Relaxed structures from a DFT study of In on Ga's site at the P core of the 90° Shockley partial in GaP (F-43m)

They can include metastable forms and reference structures, such as a clean host or a free molecule. Learned potentials proposed many of the starting structures, and made any amorphous part.

The defect in the dipole's cell (Ga287InP288, charge -3, net moment 1 μB), relaxed in r2SCAN:
576
Lattice="18.8726 -18.9398 0.0166 21.1277 18.9398 -0.0294 0 0 15.4207" pbc="T T T"
P 19.631 -16.182 0.021
Ga 21.832 -15.378 0.02
P 15.056 -13.032 0.015
P 21.742 -13.015 0.01
Ga 17.286 -12.237 0.014
P 10.552 -9.858 0.019
P 17.272 -9.867 0.01
Ga 19.504 -9.076 0.006
P 19.549 -6.712 0.004
Ga 8.269 -5.872 0.018
Ga 21.779 -5.913 -0.001
P 21.901 -3.553 -0.001
P 8.184 -3.511 0.019
Ga 3.67 -2.751 0.024
Ga 17.505 -2.762 0
Ga 24.135 -2.748 -0.003
P 17.833 -0.413 0.001
P 24.417 -0.396 0.004
P 36.72 -0.424 0.013
Ga 1.08 0.394 0.033
Ga 20.069 0.397 -0.007
P 27.037 2.729 0.012
P 34.035 2.706 -0.001
P 20.332 2.755 -0.004
Ga 29.333 3.499 0.035
Ga 36.268 3.533 -0.015
Ga 16.004 3.604 -0.005
Ga 22.578 3.554 0.002
P 16.076 5.944 -0.006
P 22.683 5.919 -0.005
P 29.399 5.89 0.012
Ga 18.281 6.72 -0.01
Ga 24.925 6.706 0.002
Ga 31.655 6.681 0.005
P 18.302 9.071 -0.009
P 24.957 9.075 -0.004
Ga 13.882 9.817 -0.001
Ga 20.512 9.865 -0.008
Ga 27.193 9.869 0.003
P 13.86 12.156 0.013
P 20.477 12.221 -0.006
P 27.17 12.24 -0.006
Ga 16.058 12.947 0.01
Ga 22.688 13.02 -0.008
P 22.589 15.377 -0.007
Ga 18.134 16.155 0.003
P 34.855 -3.655 0.063
P 3.326 -0.397 0.084
Ga 7.6 0.397 0.054
Ga 26.683 0.357 0.051
Ga 34.478 0.355 0.148
Ga 13.384 0.589 0.235
Ga 11.163 0.59 1.298
P 11.778 -3.429 1.791
P 27.918 -0.477 1.831
P 10.548 2.836 1.826
P 16.308 -16.176 1.947
Ga 18.523 -15.378 1.949
P 18.422 -13.015 1.942
P 25.041 -12.972 1.913
Ga 13.932 -12.229 1.947
Ga 20.639 -12.225 1.938
P 20.615 -9.863 1.932
P 13.923 -9.847 1.936
P 27.225 -9.843 1.905
Ga 16.164 -9.062 1.941
Ga 22.829 -9.062 1.928
Ga 29.448 -9.105 1.912
P 29.443 -6.773 1.912
P 16.205 -6.691 1.942
P 22.869 -6.707 1.923
P 9.455 -6.627 1.941
Ga 18.453 -5.912 1.935
Ga 25.09 -5.92 1.914
Ga 11.715 -5.818 1.875
P 18.579 -3.55 1.94
P 25.201 -3.571 1.906
Ga 27.417 -2.761 1.9
Ga 14.129 -2.701 1.904
Ga 20.831 -2.749 1.93
P 21.108 -0.394 1.941
Ga 23.363 0.404 1.933
Ga 37.8 0.402 1.919
P 4.068 2.769 1.931
P 17.039 2.752 1.921
P 23.678 2.762 1.93
P 30.607 2.759 1.919
Ga 25.964 3.537 1.946
Ga 32.891 3.507 1.932
Ga 6.237 3.62 1.894
Ga 19.254 3.551 1.925
Ga 12.712 3.675 1.895
P 19.361 5.913 1.918
P 26.042 5.913 1.931
P 32.827 5.895 1.924
P 12.761 6.002 1.914
Ga 14.98 6.716 1.919
Ga 21.582 6.713 1.922
Ga 8.369 6.759 1.869
P 14.991 9.055 1.921
P 21.618 9.077 1.921
P 28.333 9.075 1.932
Ga 17.197 9.838 1.923
Ga 23.843 9.877 1.922
P 17.169 12.182 1.931
P 23.82 12.242 1.922
Ga 19.359 13.004 1.921
Ga 26.047 13.052 1.924
P 19.26 15.359 1.923
Ga 21.446 16.169 1.917
P 21.152 18.53 1.923
Ga 9.439 -9.026 1.952
Ga 31.633 -5.97 1.95
P 31.592 -3.624 1.985
P 4.838 -3.523 1.958
Ga 33.765 -2.797 1.979
Ga 7.067 -2.677 1.986
P 14.633 -0.385 1.976
In 30.829 0.206 2.037
Ga 4.463 0.414 1.994
Ga 16.832 0.389 1.95
Ga 28.304 6.679 1.955
P 33.458 -0.468 2.066
P 6.749 -0.321 2.108
P 11.314 -0.347 3.524
Ga 26.791 0.313 3.74
Ga 26.123 -9.092 3.84
P 26.131 -6.756 3.844
P 12.819 -6.631 3.838
Ga 28.347 -6.035 3.841
P 28.353 -3.726 3.826
P 21.921 -3.548 3.847
Ga 24.159 -2.747 3.833
Ga 10.761 -2.641 3.772
P 24.487 -0.401 3.819
Ga 34.599 0.41 3.842
P 27.113 2.693 3.841
P 13.738 2.765 3.81
P 7.276 2.897 3.845
Ga 15.948 3.538 3.841
Ga 22.578 3.561 3.847
Ga 9.473 3.668 3.771
P 16.047 5.897 3.842
P 22.689 5.929 3.847
P 9.466 6.007 3.791
Ga 18.26 6.688 3.846
Ga 24.93 6.726 3.847
Ga 11.672 6.76 3.839
P 18.293 9.043 3.846
P 11.669 9.093 3.837
P 24.976 9.101 3.847
Ga 13.888 9.833 3.84
Ga 20.501 9.855 3.847
Ga 27.217 9.914 3.847
P 13.874 12.17 3.842
P 20.471 12.214 3.848
P 27.224 12.302 3.846
Ga 22.679 13.016 3.847
P 22.572 15.374 3.848
P 19.641 -16.174 3.883
Ga 21.845 -15.376 3.879
P 15.086 -13.006 3.874
P 21.743 -13.017 3.867
Ga 17.311 -12.221 3.873
Ga 23.947 -12.22 3.856
P 10.561 -9.859 3.874
P 17.288 -9.856 3.865
P 23.914 -9.868 3.853
Ga 19.517 -9.069 3.861
Ga 12.796 -9.027 3.859
P 19.562 -6.707 3.857
Ga 15.087 -5.875 3.869
Ga 21.791 -5.906 3.851
Ga 8.342 -5.765 3.874
P 34.878 -3.621 3.872
P 15.183 -3.506 3.877
P 8.366 -3.352 3.881
Ga 3.647 -2.757 3.875
Ga 17.476 -2.745 3.866
P 3.318 -0.398 3.879
P 17.805 -0.396 3.921
P 36.815 -0.401 3.876
Ga 1.087 0.405 3.87
Ga 13.525 0.386 3.887
Ga 20.052 0.4 3.883
P 20.335 2.759 3.853
P 34.096 2.753 3.859
Ga 29.457 3.396 3.889
Ga 36.315 3.566 3.855
P 29.441 5.827 3.874
Ga 31.679 6.679 3.854
Ga 16.066 12.973 3.852
Ga 18.163 16.171 3.851
Ga 30.498 -2.882 3.961
Ga 7.732 0.591 4.107
P 30.033 -0.617 4.398
Ga 9.95 0.585 5.168
P 27.865 -0.53 5.643
Ga 27.387 -2.818 5.74
P 33.603 -0.437 5.728
Ga 23.412 0.402 5.743
P 10.519 2.833 5.681
Ga 25.969 3.531 5.736
Ga 12.721 3.584 5.745
Ga 8.37 6.747 5.735
P 16.313 -16.175 5.828
Ga 18.529 -15.381 5.821
P 18.425 -13.016 5.806
P 25.037 -12.973 5.799
Ga 13.945 -12.223 5.801
Ga 20.641 -12.227 5.799
P 20.614 -9.864 5.792
P 13.929 -9.844 5.785
P 27.226 -9.85 5.768
Ga 16.17 -9.063 5.792
Ga 22.828 -9.064 5.78
Ga 29.442 -9.095 5.785
Ga 9.439 -9.026 5.796
P 29.446 -6.763 5.781
P 16.215 -6.697 5.784
P 22.862 -6.71 5.781
P 9.453 -6.629 5.8
Ga 31.664 -6.033 5.798
Ga 18.461 -5.915 5.784
Ga 25.081 -5.929 5.772
Ga 11.711 -5.819 5.785
P 31.652 -3.707 5.812
P 18.593 -3.556 5.779
P 25.172 -3.581 5.774
P 4.812 -3.545 5.795
P 11.764 -3.427 5.782
Ga 20.846 -2.752 5.774
Ga 33.784 -2.809 5.778
Ga 7.028 -2.691 5.791
Ga 14.086 -2.681 5.826
P 21.163 -0.401 5.776
Ga 4.298 0.403 5.842
Ga 16.67 0.397 5.84
Ga 37.835 0.406 5.819
P 17.015 2.749 5.777
P 30.705 2.656 5.841
P 4.056 2.772 5.8
P 23.687 2.763 5.761
Ga 19.242 3.542 5.773
Ga 32.929 3.528 5.799
Ga 6.235 3.619 5.796
P 12.75 5.94 5.754
P 19.354 5.907 5.774
P 26.045 5.911 5.761
P 32.842 5.907 5.782
Ga 14.964 6.696 5.764
Ga 21.576 6.708 5.77
Ga 28.3 6.695 5.762
P 14.985 9.041 5.762
P 21.614 9.071 5.773
P 28.33 9.085 5.769
Ga 17.193 9.829 5.77
Ga 23.838 9.87 5.771
P 17.172 12.176 5.768
P 23.811 12.233 5.773
Ga 19.363 13.004 5.776
Ga 26.034 13.038 5.768
P 19.269 15.362 5.779
Ga 21.456 16.174 5.784
P 21.2 18.541 5.799
P 6.488 -0.376 5.865
P 14.377 -0.327 5.946
Ga 31.393 0.326 5.998
P 9.799 -0.37 7.374
Ga 10.408 -2.664 7.621
Ga 26.751 0.364 7.569
Ga 9.49 3.636 7.626
Ga 21.833 -15.377 7.746
P 15.066 -13.024 7.738
P 21.743 -13.013 7.731
Ga 17.295 -12.232 7.735
Ga 23.939 -12.183 7.716
P 10.555 -9.856 7.727
P 17.276 -9.862 7.726
P 23.923 -9.834 7.711
Ga 12.8 -9.06 7.716
Ga 19.507 -9.073 7.72
Ga 26.14 -9.057 7.695
P 12.845 -6.678 7.693
P 19.551 -6.71 7.718
P 26.168 -6.708 7.7
Ga 8.269 -5.871 7.728
Ga 15.105 -5.906 7.715
Ga 21.782 -5.911 7.711
Ga 28.388 -5.946 7.706
P 34.878 -3.655 7.688
P 21.905 -3.55 7.711
P 28.447 -3.594 7.694
P 8.183 -3.51 7.73
P 15.234 -3.544 7.708
Ga 3.67 -2.751 7.74
Ga 17.507 -2.761 7.71
Ga 24.14 -2.745 7.695
P 17.838 -0.411 7.708
P 24.46 -0.398 7.67
P 36.786 -0.423 7.746
Ga 20.076 0.396 7.691
Ga 34.58 0.381 7.656
P 27.074 2.73 7.658
P 34.068 2.72 7.742
P 7.33 2.783 7.7
P 20.333 2.755 7.698
P 13.809 2.886 7.698
Ga 29.385 3.48 7.674
Ga 36.296 3.544 7.739
Ga 16.002 3.603 7.702
Ga 22.578 3.553 7.685
P 16.075 5.944 7.694
P 22.682 5.919 7.695
P 29.414 5.877 7.684
P 9.46 5.978 7.658
Ga 11.671 6.726 7.681
Ga 18.28 6.72 7.701
Ga 24.923 6.705 7.687
Ga 31.663 6.684 7.697
P 11.669 9.063 7.687
P 18.302 9.071 7.703
P 24.956 9.075 7.697
Ga 13.891 9.796 7.694
Ga 20.512 9.866 7.701
Ga 27.191 9.874 7.696
P 13.88 12.127 7.702
P 20.478 12.222 7.705
P 27.169 12.243 7.698
Ga 16.069 12.943 7.691
Ga 22.689 13.021 7.705
P 22.589 15.378 7.711
Ga 18.158 16.15 7.709
P 19.631 -16.18 7.76
Ga 30.679 -2.929 7.784
P 3.328 -0.396 7.812
Ga 1.083 0.397 7.793
Ga 7.598 0.397 7.767
Ga 13.384 0.588 7.945
P 31.294 -0.652 8.166
Ga 11.163 0.588 9.008
P 33.255 -0.631 9.306
P 11.778 -3.429 9.502
P 10.549 2.833 9.536
P 25.04 -12.973 9.627
P 20.61 -9.87 9.647
P 27.219 -9.847 9.619
Ga 22.827 -9.061 9.642
Ga 29.438 -9.116 9.631
P 29.434 -6.782 9.633
P 22.871 -6.704 9.637
Ga 18.445 -5.922 9.647
Ga 25.093 -5.91 9.627
Ga 11.714 -5.818 9.588
P 25.199 -3.552 9.624
Ga 33.786 -2.93 9.617
Ga 20.827 -2.752 9.638
Ga 27.425 -2.773 9.62
Ga 14.13 -2.701 9.615
P 21.115 -0.397 9.637
P 27.67 -0.414 9.573
Ga 23.374 0.406 9.599
P 30.411 2.701 9.644
P 4.073 2.766 9.649
P 17.042 2.755 9.629
P 23.671 2.763 9.613
Ga 32.756 3.421 9.636
Ga 25.947 3.537 9.591
Ga 6.239 3.618 9.609
Ga 19.259 3.551 9.632
Ga 12.713 3.671 9.604
P 32.765 5.833 9.626
P 19.362 5.914 9.629
P 26.037 5.914 9.614
P 12.764 5.996 9.623
Ga 14.986 6.702 9.624
Ga 21.585 6.711 9.627
Ga 28.291 6.698 9.615
Ga 8.366 6.755 9.583
P 14.999 9.035 9.62
P 21.618 9.075 9.63
P 28.327 9.087 9.622
Ga 17.195 9.844 9.631
Ga 23.844 9.871 9.629
P 17.162 12.193 9.635
P 23.819 12.237 9.634
Ga 19.358 13.002 9.632
Ga 26.046 13.048 9.634
P 19.255 15.35 9.64
Ga 21.438 16.167 9.636
P 16.282 -16.231 9.694
Ga 18.495 -15.4 9.689
P 18.405 -13.035 9.664
Ga 13.888 -12.285 9.664
Ga 20.625 -12.234 9.657
P 13.902 -9.887 9.652
Ga 16.145 -9.086 9.655
Ga 9.438 -9.028 9.658
P 16.196 -6.709 9.655
P 9.454 -6.628 9.65
Ga 31.658 -6.111 9.664
P 31.653 -3.802 9.695
P 18.575 -3.557 9.651
P 4.837 -3.527 9.671
Ga 7.066 -2.68 9.699
P 14.637 -0.385 9.685
Ga 4.465 0.41 9.718
Ga 16.836 0.391 9.658
Ga 29.869 0.381 9.672
P 21.109 18.52 9.66
P 6.751 -0.324 9.822
Ga 37.71 0.329 9.768
P 11.318 -0.348 11.234
P 12.814 -6.643 11.548
Ga 10.761 -2.641 11.482
P 24.412 -0.392 11.541
Ga 26.652 0.409 11.525
P 13.742 2.764 11.521
Ga 9.476 3.662 11.481
P 9.466 5.999 11.5
Ga 11.672 6.746 11.548
P 11.67 9.075 11.546
P 19.643 -16.189 11.599
Ga 21.844 -15.378 11.592
P 14.992 -13.139 11.588
P 21.744 -13.017 11.579
Ga 17.238 -12.296 11.585
Ga 23.949 -12.211 11.567
P 10.55 -9.871 11.583
P 17.252 -9.912 11.576
P 23.924 -9.853 11.564
Ga 19.488 -9.1 11.572
Ga 26.136 -9.063 11.551
Ga 12.785 -9.042 11.569
P 19.547 -6.73 11.568
P 26.16 -6.713 11.555
Ga 28.38 -5.959 11.557
Ga 15.08 -5.884 11.579
Ga 21.777 -5.917 11.562
Ga 8.342 -5.769 11.584
P 21.908 -3.556 11.559
P 28.438 -3.606 11.552
P 34.878 -3.605 11.585
P 15.18 -3.511 11.587
P 8.367 -3.356 11.591
Ga 30.645 -2.86 11.581
Ga 3.641 -2.763 11.589
Ga 17.473 -2.747 11.576
Ga 24.143 -2.749 11.552
P 30.792 -0.486 11.566
P 36.485 -0.458 11.59
P 3.308 -0.405 11.594
P 17.81 -0.397 11.628
Ga 33.041 0.291 11.591
Ga 1.067 0.383 11.593
Ga 13.529 0.385 11.596
Ga 20.06 0.398 11.586
P 33.817 2.577 11.579
P 20.341 2.757 11.559
P 27.013 2.759 11.55
P 7.281 2.891 11.555
Ga 36.174 3.382 11.573
Ga 15.953 3.538 11.553
Ga 29.302 3.53 11.573
Ga 22.586 3.557 11.552
P 16.049 5.898 11.556
P 22.692 5.925 11.554
P 29.386 5.906 11.562
Ga 18.261 6.693 11.557
Ga 24.936 6.715 11.551
Ga 31.651 6.665 11.562
P 18.289 9.051 11.559
P 24.977 9.092 11.554
Ga 13.903 9.772 11.554
Ga 20.5 9.853 11.559
Ga 27.216 9.908 11.554
P 13.899 12.089 11.555
P 20.464 12.211 11.562
P 27.224 12.296 11.555
Ga 16.056 12.981 11.561
Ga 22.675 13.01 11.56
P 22.565 15.366 11.564
Ga 18.175 16.216 11.566
Ga 7.739 0.587 11.818
Ga 9.955 0.583 12.879
Ga 37.699 0.324 13.425
P 10.522 2.83 13.392
Ga 8.368 6.74 13.441
P 16.273 -16.234 13.517
Ga 18.49 -15.407 13.51
P 18.402 -13.039 13.509
P 25.036 -12.976 13.506
Ga 13.882 -12.29 13.507
Ga 20.623 -12.237 13.503
P 13.9 -9.892 13.49
P 20.607 -9.872 13.499
P 27.218 -9.858 13.474
Ga 16.145 -9.094 13.499
Ga 22.824 -9.062 13.488
Ga 29.432 -9.114 13.484
Ga 9.437 -9.029 13.509
P 29.432 -6.786 13.481
P 16.201 -6.72 13.491
P 22.866 -6.704 13.489
P 9.452 -6.632 13.51
Ga 31.657 -6.118 13.48
Ga 18.449 -5.929 13.493
Ga 25.087 -5.91 13.482
Ga 11.71 -5.821 13.492
P 31.651 -3.817 13.461
P 4.814 -3.553 13.504
P 18.583 -3.566 13.488
P 25.189 -3.553 13.483
P 11.764 -3.428 13.491
Ga 33.775 -2.928 13.549
Ga 20.834 -2.759 13.488
Ga 27.414 -2.776 13.478
Ga 7.028 -2.695 13.5
Ga 14.086 -2.68 13.535
P 21.143 -0.405 13.495
P 27.634 -0.416 13.482
Ga 4.304 0.399 13.544
Ga 16.674 0.398 13.549
Ga 23.381 0.409 13.489
Ga 29.84 0.362 13.458
P 30.392 2.69 13.509
P 4.063 2.768 13.505
P 17.02 2.751 13.489
P 23.667 2.766 13.49
Ga 32.736 3.414 13.518
Ga 19.249 3.541 13.485
Ga 25.935 3.547 13.503
Ga 6.239 3.616 13.503
Ga 12.725 3.581 13.456
P 32.759 5.828 13.5
P 12.753 5.936 13.465
P 19.358 5.906 13.484
P 26.034 5.921 13.49
Ga 14.967 6.69 13.486
Ga 21.582 6.703 13.483
Ga 28.284 6.711 13.501
P 14.986 9.034 13.495
P 21.616 9.067 13.484
P 28.324 9.094 13.489
Ga 17.188 9.84 13.484
Ga 23.841 9.862 13.484
P 17.156 12.191 13.49
P 23.812 12.225 13.483
Ga 19.352 13.005 13.492
Ga 26.036 13.029 13.48
P 19.25 15.355 13.495
Ga 21.437 16.172 13.493
P 21.128 18.529 13.496
P 6.493 -0.38 13.573
P 14.38 -0.327 13.656
P 33.205 -0.641 13.872
P 31.228 -0.674 14.981
P 9.801 -0.371 15.085
Ga 10.409 -2.665 15.33
Ga 9.492 3.637 15.335
Ga 23.938 -12.185 15.42
P 23.919 -9.837 15.417
Ga 12.797 -9.062 15.42
Ga 26.136 -9.063 15.401
P 12.844 -6.679 15.398
P 26.161 -6.716 15.405
Ga 28.38 -5.963 15.405
Ga 15.104 -5.908 15.421
P 28.438 -3.621 15.394
P 15.232 -3.546 15.417
Ga 30.656 -2.936 15.357
P 7.332 2.782 15.409
P 13.81 2.888 15.411
P 9.461 5.978 15.365
Ga 11.672 6.726 15.388
P 11.668 9.063 15.391
